DFT results

BaY2NiO5 (Immm) by Boltzmann equation in r2SCAN => r2SCAN BTE coherent share of κ_lat at 300 K 13.81 %, mode-averaged phonon linewidth normalized by frequency at 300 K with the r2SCAN meta-GGA 4.3 %